At the BEEF-vdW on rev-vdW-DF2 geometries level, an ordered monolayer of the phosphonic acid C4H11O3P (R-PO(OH)2 → RPO3H* + H*, R = butyl, H* on a surface anion) on clean anatase TiO2(101) surface (remark: this kind of calculation missed its lab check; at one density or more, protons moved, so the layer isn't quite the equation's product) shows a surface coverage that minimizes the energy per molecule (out of 2.58, 3.45 and 5.17) of 3.45 molecules/nm².